{"formula": "Ti5Fe3", "sg": "Cmmm", "xc": "r2SCAN meta-GGA", "lowest zone-center optical phonon frequency (negative if imaginary) [1/cm]": 141.8}
{"formula": "Rb2AgCuTe2", "sg": "P-6m2", "xc": "mBEEF", "ΔE_f [eV per atom]": -0.74}
{"formula": "HfMnIrGe", "sg": "F-43m", "xc": "DFT-LDA", "average volume per atom [Å³/atom]": 14.1}
{"formula": "Sr2AuGa", "sg": "R3m", "xc": "DFT (PBEsol)", "calculated bandgap energy [eV]": 0.00}
{"formula": "Zr2Pb", "sg": "I4/mcm", "xc": "revTPSS", "DOS near E_F (about ±0.2 eV) [states/eV per atom]": 0.531}
{"formula": "Fe4CoNi15", "sg": "P4/mmm", "case": "-3% uniaxial strain along [110], other dimensions held", "xc": "DFT (PBEsol)", "calculated bandgap energy [eV]": 0.00}
{"formula": "Co2NiCu", "sg": "P21/m", "case": "+1.5% uniaxial strain along [100]", "xc": "DFT (PBEsol)", "maximum first-shell bond length around cobalt [Å]": 2.538, "average transverse strain [%]": -0.432}
{"formula": "Pt2In", "sg": "P63/mmc", "case": "-2% biaxial strain in the (0001) plane", "xc": "WC", "DOS near E_F (about ±0.2 eV) [states/eV per atom]": 0.269, "energy difference ΔE with respect to the unstrained lattice [meV/atom]": 18.90, "mean in-plane stress (negative in compression) [GPa]": -9.385}